Cu(100), with half a layer of Cl in fourfold hollows (c(2×2)), reaction H2 → H* + H* (on the surface's metal atoms), 1.01 nm² cell, gas at 10 Pa
functional: transition-state theory on rev-vdW-DF2//r²SCAN+rVV10
remark: r2SCAN+rVV10 missed its lab check on barriers; with estimated vibrations
decadic logarithm of the rate coefficient in s⁻¹ for reaction out of the adsorbed state at 250 °C: -6.1

α-cristobalite SiO2(101) with 4.9 single silanols per nm², reaction O-AlCl2* + OH → O-AlCl(OH)* + Cl (ligand's substitution by a radical; following O-H* + AlCl3 → O-AlCl2* + HCl; the grafted Al is bonded to one O and one OH of the surface), 1.63 nm² cell
functional: transition-state theory on rev-vdW-DF2//r²SCAN+rVV10
remark: not checked against measurements; an electron probably moves on adsorption; the products lie above the transition state; the surface has already gained unpaired spins
log10(kf/s⁻¹) at 100 °C starting from the adsorbed pre-reaction complex: 9.0
log10(kf/s⁻¹) at 200 °C starting from the adsorbed pre-reaction complex: 9.7
log10(kf/s⁻¹) at 300 °C starting from the adsorbed pre-reaction complex: 10.2
log10(kf/s⁻¹) at 400 °C starting from the adsorbed pre-reaction complex: 10.5

aqueous conversion of [Ge(C6H4O7)(OH)2(H2O)]²⁻ (octahedral, singlet, ligand bound by 1 alcohol O and 2 carboxyl O) to [Ge(C6H5O7)(OH)3]²⁻ (octahedral, singlet, ligand bound by 1 alcohol O and 2 carboxyl O, protonated at carboxyl O), balanced by liquid water; ligand, in any protonation state: citrate
functional: ωB97M-V/SMD//B3LYP-D4 with 12 explicit outer waters and a learned potential's vibrations
remark: not checked against measurements; unsure by about 10 kJ/mol
ΔG°(25 °C): 0.0 kJ/mol

anion dissociation (TaF2Cl2⁻ → TaFCl2⁻ + F, gas phase)
functional: ωB97M-V//ωB97X-D3(BJ)
remark: not checked against measurements
E_diss at 0 K: 6.66 eV

amorphous InGaZnO4 (cooled at 270 K/ps), In atom (bonded to 5 O; 3.99 Å from the defect) at interstitial H (charge -1; as H on metal; nearest metals In at 1.8 Å, Zn at 2.0 Å, Zn at 2.5 Å, Ga at 3.2 Å and Zn at 3.2 Å)
functional: HSE06 on r²SCAN geometries
remark: such values missed their lab check, which had only other elements; a learned potential made the glass; usually not the lowest form at this charge; includes a lasting rearrangement of the glass
indium-115 quadrupolar coupling C_Q: -133 MHz

bare Mo(110) versus amorphous HfO2 with 6.7 OH per nm², initial uptake of MoOF4 with no inhibitor, precursor at 10 Pa
functional: transition-state theory on r²SCAN+rVV10 (no better than guessing on published processes)
remark: this method missed its lab check on sticking probabilities; first steps on ideal surfaces, not a film's selectivity; one patch of a glass that a learned potential made; this approach missed its lab check on selectivity; uptake on HfO2 may be too high; uptake on Mo(110) may be too high
log10 of the Mo(110)/HfO2 uptake rate ratio at 250 °C: 0.0
log10 of the Mo(110)/HfO2 uptake rate ratio at 400 °C: 0.0
log10 of the Mo(110)/HfO2 uptake rate ratio at 550 °C: 0.0

reaction of the OH⁻ anion with Sn(OH)3–OSn(OH)3 (model compound for SnO2) that cleaves the Sn–O linkage in water, no further explicit waters, etchant at 1 mol/L, hydrolysis
functional: LC-ωPBE-D3(BJ)/SMD//B3LYP-D4
remark: this method missed its lab check; the change with temperature is unreliable; the metal has fewer neighbors than in many solids, so may react far more easily than its film; the metal may hold too few waters; with so few waters the separated reactants lie too high, so the etchant seems too reactive; ωB97M-V's barriers on metals are below measured ones; forms with a further bridge, which can be much lower, were left out
base-10 logarithm of the per-bond Eyring rate in s⁻¹ at 80 °C and an etchant concentration of 1 mol L⁻¹: -2.3

(11-20)-plane 180° domain wall of wz-Al0.833Sc0.083Ga0.083N, armchair 180° wall, one random site decoration, 240 sites
functional: r²SCAN+rVV10
remark: not checked against measurements
σDW: 283 mJ/m²
mean Eb for domain wall motion by one step, wall kept flat: 295 mJ/m²

the reaction 2 NiCp(NO)(g) + SiCl4(g) + 8 H2(g) → Ni2Si(s) + 2 CpH(g) + 4 HCl(g) + 2 NH3(g) + 2 H2O(g)
functional: optB88-vdW//rev-vdW-DF2
remark: this method missed its lab check, putting depositions too far uphill
ZPE-uncorrected reaction energy (electronic energies only): -4.64 eV
thermodynamic driving force as ΔG of reaction at 200 °C, each gas at 1 bar: -3.68 eV
thermodynamic driving force as ΔG of reaction at 300 °C, each gas at 1 bar: -3.70 eV
thermodynamic driving force as ΔG of reaction at 400 °C, each gas at 1 bar: -3.70 eV

interstitial Al in organosilicate glass (SiCOH) with a CH3/Si ratio of 2/3, net charge 0, mean of per-cell minimum-energy sites
functional: PBEsol on r²SCAN geometries
remark: not checked against measurements; the glass is a bond-switching model
solution energy with respect to elemental bulk Al: 2.37 eV
solution energy referenced to the isolated Al atom: -1.44 eV

gaseous Zn(OtBu), name: (tert-butoxo)zinc
functional: ωB97M-V//ωB97X-D3(BJ)
remark: not checked against measurements
ionization energy without geometry relaxation: 8.18 eV
vertical electron affinity (VEA): 1.50 eV
adiabatic electron affinity EA_ad: 1.71 eV
anion vertical detachment energy: 1.97 eV

clean Pt(111), dicarbonyl(methylcyclopentadienyl)(nitrosyl)molybdenum adsorbed, 1.07 nm² supercell
functional: transition-state theory on rev-vdW-DF2//r²SCAN+rVV10
remark: this method missed its lab check on desorption; its electronic state is in doubt
Arrhenius activation energy of molecular desorption at 250 °C: 2.64 eV
decadic logarithm of the molecular desorption rate constant in s⁻¹ at 150 °C: -12.2
decadic logarithm of the molecular desorption rate constant in s⁻¹ at 250 °C: -6.2
decadic logarithm of the molecular desorption rate constant in s⁻¹ at 350 °C: -2.2
decadic logarithm of the molecular desorption rate constant in s⁻¹ at 450 °C: 0.8

reaction Ni(C2H4)(CO)(g) + e⁻ → Ni(CO)⁺(g) + C2H4(g) + 2e⁻
functional: r²SCAN-D4//ωB97X-D3(BJ)
remark: not checked against measurements
minimum energy thermochemically required for the reaction at 0 K: 10.05 eV

NO on Si-terminated h-MoSi2(10-11)
functional: detailed balance with unit sticking on RPBE//rev-vdW-DF2
remark: the same calculation in rev-vdW-DF2 missed its lab check on binding energies; some starts fell apart, so it may be short-lived
log10(k_des/s⁻¹) at 200 °C: 1.2
log10(k_des/s⁻¹) at 300 °C: 4.0
log10(k_des/s⁻¹) at 400 °C: 5.9

Ru (space group P63/mmc), free-standing 1.41 nm thick (10-10) film, 12 atomic layers, both faces Ru-terminated and cut 0.78 Å above the next layer
functional: r²SCAN
remark: this method missed its lab check on elements' work functions; magnetic here, unlike the bulk, perhaps spuriously
WF: 4.77 eV

Mo (space group Im-3m), (301) surface, unreconstructed, vicinal to (100)
functional: r²SCAN+rVV10 on rescaled PBEsol geometries
remark: not checked against measurements
surface energy γ: 3.72 J m⁻²
measured: Mo (Im-3m): mean surface energy 1.96 J/m² (solid at melting point)

bare RuAl(110) surface, surface Al atom (bonded to 6 Ru and 3 Al, and to 2 C and Cr of the adsorbate; 0.1 Å below the adsorbate-free surface's top heavy atom) beside reacted Cr(CO)6 (split into C5CrO5 (on Al and Ru) and CO (on Al and Ru)), surface coverage 1.00 nm⁻²
functional: r²SCAN+rVV10
remark: other products may be lower
substrate–adsorbate bond distance d(Al–Cr): 2.66 Å

La3PbC (space group Pm-3m), r2SCAN structure
functional: GGA-PBEsol
resistivity–mean free path product, constant-λ approximation: 25.7 ×10⁻¹⁶ Ω m²

wurtzite GaN (space group P63mc), Ru migration by the interstitial mechanism, path: the lowest for long-range travel within one plane, charge +2
functional: HSE
remark: a change of spin could lower the barrier; not checked against measurements
lowest principal value of the migration dipole tensor, P_saddle − ⟨P_ground⟩ with the ground state averaged over its orientations (positive when it dilates the lattice): 3.1 eV
middle eigenvalue of ΔP = P_saddle − ⟨P_ground state⟩, with ⟨ ⟩ the average over orientations (positive for lattice expansion): 9.6 eV
maximum eigenvalue of the elastic dipole difference P_saddle − ⟨Pgs⟩, with ⟨ ⟩ the average over orientations (positive = expansive): 18.9 eV

Al2O3/SiO2 bilayer on (001) silicon, Si atom (bonded to 3 Si at 2.37 to 2.38 Å; 0.0 Å from the defect's centre; 0.3 Å into the Si from the Si/SiO2 interface at the channel's lower face) at a Si dangling bond (backed by three Si) (charge -1; 0.3 Å into the Si from the Si/SiO2 interface at the channel's lower face) in a stack
functional: PBEsol ΔSCF on HSE06 geometries
remark: atoms' shifts narrowly missed their lab check; one small model of the interface; the frozen core made Si's shifts 12% too large in test molecules
Si 2p core-level shift relative to the mean binding energy inside defect-free Si: -1.28 eV
ΔE_init(Si 2p) relative to the mean binding energy inside the defect-free Si: -1.21 eV
final-state contribution to the Si 2p core-level shift relative to the mean line inside defect-free Si: -0.07 eV

ZrAu4 (space group #62), crystal structure from r2SCAN, cell edges b, a, c in order of increasing length
functional: r²SCAN
ballistic conductance per unit area across the (111) plane: 0.379 ×10¹⁵ S/m²

gaseous ZrClBr2, name: dibromochlorozirconium
functional: B2GP-PLYP-D3(BJ)//ωB97X-D3(BJ)
ionization energy without geometry relaxation: 7.85 eV

θ-aluminum(III) oxide, O-site N, charge +2, spin 1/2, on the O site with 3 Al at a mean 1.83 Å, about C1 symmetry, nucleus: O with 3 Al at 1.73 to 1.87 Å, 2.7 Å from the atom with the most spin
functional: r²SCAN on HSE06 geometries
remark: in a test radical the isotropic part was over 25% off the all-electron value
isotropic ¹⁷O hyperfine constant A_iso: -8.16 MHz
¹⁷O anisotropic hfi parameter (A∥ − a)/2: -4.86 MHz

interstitial H in amorphous Ga-Zn oxide (Ga:Zn = 1:2), charge 0, with H bonded to Zn at 1.85 Å, Zn at 1.86 Å, and 2.37 Å from the nearest O
functional: r²SCAN
remark: a learned potential made the glass
net Bader charge of H: -0.13 e

gaseous ZrF3⁻, singlet, anion of: zirconium trifluoride
functional: ωB97X-D3(BJ)
Hirshfeld charge on Zr: 0.04 e
Hirshfeld charge on each F atom: -0.35 e

surface reaction AlF(ads) + H(ads) → Al(ads) + HF(ads) on Al-terminated Al3Ta(110)
functional: harmonic transition-state theory on optB88-vdW//rev-vdW-DF2
remark: the same calculation in rev-vdW-DF2 missed its lab check on barriers; a lower path, on which other bonds change too, may exist
common logarithm of the rate constant of the forward reaction in s⁻¹ per site, at 200 °C and unit coverages: -3.4
common logarithm of the rate constant of the forward reaction in s⁻¹ per site, at 300 °C and unit coverages: -0.6
common logarithm of the rate constant of the forward reaction in s⁻¹ per site, at 400 °C and unit coverages: 1.4
log10 of the reverse rate constant in s⁻¹ at 300 °C, per site at unit coverages: 9.6

zircon-type hafnium(IV) silicate, Si-site P, charge +1, D2d symmetry, local vibrational mode: the only one
functional: r²SCAN
remark: its lab check passed, but had no case like this; may lie within the host's longitudinal optical band
vibrational frequency in the harmonic approximation: 1137 cm-1

TiCl3 adsorbed on Si-terminated C54-TiSi2(111)
functional: rev-vdW-DF2
remark: this method missed its lab check on binding energies
G_ads (harmonic), 10 Pa, 200 °C: -0.64 eV
G_ads (harmonic), 10 Pa, 300 °C: -0.38 eV
G_ads (harmonic), 10 Pa, 400 °C: -0.13 eV

P42/mnm SnO2 containing 5.7×10²⁰ Mo atoms/cm³ in place of 2.08% of the Sn atoms, neutral dopants arranged periodically, fixed undoped r2SCAN cell, without spin-orbit interaction
functional: LAK on r²SCAN geometries
remark: not checked against measurements
supercell magnetic moment per dopant atom: 1.97 μ_B
Mo local moment: 1.68 μ_B
spin magnetic moment on the atoms coordinating Mo: 0.02 μ_B

an O vacancy with added Se near the interface of amorphous Al2O3 on amorphous InGaZnO4, 0.6 Å into the amorphous Al2O3 from interface 1
functional: HSE
remark: one site in one model
spin-only total magnetic moment of the supercell, charge state +1: 1 μ_B
nearest-neighbor distance of the Se atom, to Al, charge state +1: 2.578 Å
atomic charge of Se in the intrinsic atomic orbital basis, charge state +1: -0.06 e
maximum Hirshfeld spin moment on a single atom (Se), charge state +1: 0.55 μ_B

5-layer stack of MoS2 in AbA BcB CbC BcB CaC stacking, stacking sequence read from the bottom up, capital letters denote anions
functional: DFT-LDA
remark: not checked against measurements
vacuum-aligned VBM (upper-side vacuum): -5.521 eV
CBM vs. vacuum (top surface): -4.713 eV

SiH3I adsorbed on Si-terminated ZrSi2(021) (axes c < a < b)
functional: rev-vdW-DF2
d_min(Si–Zr), adsorbate Si to surface Zr: 3.17 Å
d_min(H–Zr), adsorbate H to surface Zr: 2.06 Å
longest Si–H bond in the adsorbed species: 1.54 Å
Si–I bond length in the adsorbate: 2.51 Å